First-principles data

| Formula | Symmetry | System | Method | Near-Fermi-level density of states (DOS, window half-width ≈ 0.4 eV) [states/eV per atom] |
|---|---|---|---|---|
| HfRu2In | P4/mmm | neutral In-on-Hf antisite (InHf), calculated in a cell of 32 atoms | PBEsol | 0.719 |
| TiVSi4 | C2/m | neutral vanadium vacancy (Vac_V), calculated in a cell of 36 atoms | r2SCAN | 0.348 |